Simulation summary

Formula, Method, Remark, Shortest bond from adsorbate Mo to surface Mo [Å], "Shortest C-Mo distance (adsorbate C, surface Mo) [Å]", "Shortest O-Mo distance (adsorbate O, surface Mo) [Å]", "Shortest N-Mo distance (adsorbate N, surface Mo) [Å]", "r_max(Mo–C), adsorbate-internal bonds [Å]", Longest intra-adsorbate C-C bond length [Å]
MoCp(CO)(NO) adsorbed on Mo(321), rev-vdW-DF2, "some starts fell apart, so it may be short-lived", 2.79, 2.19, 2.09, 2.02, 2.37, 1.43